PET-MAD-S 1.6 (machine-learned potential) gives rhombohedral MgGeN2 (R-3m, no. 166) a volume per atom of 9.3 Å^3/atom.

PET-OMat-S (machine-learned potential) gives TaNbMoSi6 (P2) a volume per atom of 14.3 Å^3/atom.

PBE gives tetragonal Ba2LuNbO6 (P4/mmm, no. 123) (pressure: 6 GPa) a volume per atom of 14.5 Å^3/atom.

PET-OMat-S (machine-learned potential) predicts that rock-salt MgSe has a volume per atom of 20.9 Å^3/atom.

PET-OMat-S (machine-learned potential) gives monoclinic ZrTi3O8 (Cm, no. 8) (+2.4% (100) biaxial strain) a volume per atom of 13.3 Å^3/atom.

rev-vdW-DF2 gives trigonal ZrMo3Se5Te3 (P3m1, no. 156) a volume per atom of 23.0 Å^3/atom.

SevenNet-l3i5 (machine-learned potential) gives tetragonal NaLaTi2O6 (P4/mmm, no. 123) a volume per atom of 12.0 Å^3/atom.

Stillinger-Weber (force field) predicts that rhombohedral CdZn3S2Se2 (R3m, no. 160) (+1.2% (11-20) biaxial strain) has a volume per atom of 22.8 Å^3/atom.